First-principles data

When TiInScSiO7 (P1) is calculated with PBEsol, the directionally averaged hole effective mass (harmonic mean) is 1.721 m_0. Experiment gives unstrained SnO2 (P42/mnm) a static permittivity of 12.5. When alpha-PbO2-type SnO2 (Pbcn) (-0.75% uniaxial strain along [100]) is calculated with r2SCAN, the static dielectric constant ε0 is 12.